First-principles data

Within OFR2, rhombohedral Sc<sub>2</sub>V<sub>3</sub>Rh [R-3m, No. 166] is found to have an E<sub>form</sub> of -0.2 eV/atom.